Calculated properties

amorphous In-Ga-Zn-O (In:Ga:Zn = 5:1:6), O atom (bonded to 1 In, 1 Ga and 2 Zn; 3.53 Å from the defect) at an O vacancy (charge +2; the missing O was bonded to 2 In and 2 Zn; nearest metals Zn at 2.2 Å, In at 2.2 Å, Zn at 2.6 Å, In at 2.6 Å and Ga at 3.3 Å) by LAK on r²SCAN geometries (remark: such values missed their lab check; a learned potential made the glass) → ¹⁷O quadrupole coupling constant (C_Q) -2.02 MHz
amorphous indium zinc oxide (5:1 In:Zn) with one O replaced by Cl by HISS (remark: a learned potential made the glass; not checked against measurements; some sites trap no further electrons; some of its traps are shallow in r2SCAN, and may ionise in a larger cell) → standard deviation among sites of the thermodynamic charge transition level (+1/-1) 0.46 eV
single Ru adatom on Cu(100) with Co in a quarter of its top layer by GGA-PBEsol (remark: not checked against measurements; a lower route may have been missed; the added element's arrangement is assumed) → activation energy for adatom exchange with a surface atom 0.597 eV
decomposition of HBr* to Br* and H* on the (110) surface of Mo3Si, Si-terminated and precovered with 7.4 Br per nm², simulation cell of 1.35 nm² in the surface plane by r²SCAN+rVV10//rev-vdW-DF2 (remark: the same calculation in rev-vdW-DF2 missed its lab check on clean surfaces' barriers; the layer rearranges into a higher form than its reference, and a lower one may exist; it binds differently on the clean surface) → TS energy shift, covered minus clean surface, gas-referenced 1.10 eV
Al(MeCp)Cl adsorbed on Al-terminated D023-ZrAl3(110) by RPBE//rev-vdW-DF2 (remark: the same calculation in rev-vdW-DF2 missed its lab check) → formation energy w.r.t. Al(s) + CH4(g) + HCl(g) + H2(g) 5.47 eV
gaseous Rh(CO)(thf), name: carbonyl(tetrahydrofuran)rhodium by ωB97M-V//ωB97X-D3(BJ) (remark: not checked against measurements; a ground state's spin is unsure) → adiabatic ionisation energy 6.55 eV
uncovered (111) face of rhodium, C atom (bonded to 3 H and C) of intact adsorbed Pt(MeCp)Me3, surface concentration Γ = 1.01 nm⁻² by r²SCAN ΔSCF on r²SCAN+rVV10 geometries (remark: not checked against measurements; partly dissociated, with a bond stretched by over 18%) → core-level C 1s binding-energy shift (relative to C bonded to 3 H and C in gaseous Pt(MeCp)Me3, after adding the adsorbate-free surface's work function) -1.65 eV, initial-state part of the C 1s shift (relative to C bonded to 3 H and C in gaseous Pt(MeCp)Me3, after adding the adsorbate-free surface's work function) 0.63 eV, final-state (screening) part of the C 1s shift (relative to C bonded to 3 H and C in gaseous Pt(MeCp)Me3, after adding the adsorbate-free surface's work function) -2.28 eV
monoclinic zirconium dioxide, pair made of La incorporated on the Zr sublattice and Sc incorporated on the Zr sublattice, charge -1, spin 1/2, about C1 symmetry, nucleus: O with 1 Sc at 2.04 Å, 1 Zr at 2.09 Å, 1 O at 2.12 Å and 1 La at 2.37 Å, with the most spin by PBEsol on HSE06 geometries (remark: this charge is never the stable one) → isotropic ¹⁷O HFCC -40.5 MHz, A_dip(¹⁷O) (A∥ = A_iso + 2A_dip) -67.6 MHz, electric quadrupole interaction constant eQV_zz/h of O-17 -6.69 MHz, net spin within the atom's Voronoi cell 0.430 electrons
fluorine-on-oxygen substitutional defect in InGaZnO4 (amorphous, low density, 4.75 g/cm³), parent site O, CN = 3: Ga (1.82 Å), In (2.06 Å), In (2.11 Å) by DD-PBE0 (remark: a learned potential made the glass; not checked against measurements; one site in one model) → Fermi level, counted upwards from the conduction band minimum, at which the ion takes two electrons and parts into a neutral O vacancy and a distant ion (charge +1) -0.32 eV
CH3C(CH)O/Pt(111) adsorption system by optB88-vdW//rev-vdW-DF2 (remark: the same calculation in rev-vdW-DF2 missed its lab check) → E_form (ref. CH4(g), H2O(g), H2(g)) 2.68 eV
beta-Si3N4 [P63/m], Hf on Si's site next to interstitial O, charge -1, spin 1/2, about C1 symmetry, nucleus: O with 1 Si at 1.79 Å, 1 Hf at 2.04 Å and 1 N at 2.06 Å, part of the defect and with the most spin by HSE (remark: this charge is never the stable one) → ¹⁷O HFC principal value A_ii (lowest in magnitude) 41.2 MHz, principal component of A(¹⁷O) with the second-largest magnitude 42.4 MHz, ¹⁷O HFC principal value A_ii (greatest in magnitude) -201 MHz, core-polarisation term of the isotropic ¹⁷O HFCC 70.4 MHz
Ga7AlAs8 [F-43m], O incorporated on the As sublattice, ordered alloy, 16e, local environment 1Al+3Ga, average bond 2.45 Å by G0W0 from r²SCAN + r²SCAN relaxation energies (remark: spin-orbit coupling matters here, and is left out; not converged with the cell's size; not checked against measurements) → (+1/-1) CTL above the VBM 1.00 eV
uncovered (0001) face of ruthenium, band of the C-H stretch of CH3 bonded to three Ru (one mode per cell) at the reacting site after the step AlMe2(OiPr) → AlMe(OiPr)* + Me*, lateral cell size 1.0 nm² by rev-vdW-DF2 (remark: not checked against measurements; the product may have lower forms) → IR intensity per cell with the field normal to the surface 0.0 km/mol
amorphous In-Ga-Zn-O (In:Ga:Zn = 3:2:1), O atom (bonded to 2 In, 1 Ga and 1 Zn; 2.79 Å from the defect) at interstitial H (charge -1; as H on metal; nearest metals Zn at 1.8 Å, In at 1.8 Å, In at 2.7 Å, Zn at 3.3 Å and Zn at 3.3 Å) by r²SCAN (remark: not checked against measurements; a learned potential made the glass; usually not the lowest form at this charge; without the cell's charged background, about 0.2 eV higher per unit of positive charge; with the core hole its sign may differ) → initial-state contribution to the O 1s binding energy shift from the average over O atoms in the defect-free film -0.07 eV, change in the atom's initial-state O 1s binding energy on introducing the defect -0.11 eV
Sr:Hf0.5Zr0.5O2 in the antipolar Pbca phase, 3.12 cation% Sr, with compensating V_O on 1.56% of O sites, in-plane cell vectors of the polar phase's (111) plane scaled by +2% biaxial strain, own orientation of lowest energy, one special quasi-random Zr16Hf15SrO63 cell by r²SCAN (remark: not checked against measurements) → min(a_pc, b_pc, c_pc) 5.095 Å, intermediate-length cell edge in the pseudocubic setting 5.143 Å, length of the longest pseudocubic cell edge 5.312 Å
4H-SiC(0001), with one OH on each top Si atom, band of the O-H stretch of hydrogen-bonded OH bonded to Si (the 2nd highest in wavenumber of 3 such; one mode per cell) at the reacting site after the step O-H* + HfCl4 → O-HfCl3* + HCl, 1.0 nm² cell by GGA-PBEsol (remark: an idealized termination; the product may have lower forms) → band position (harmonic approximation) 3301 cm^-1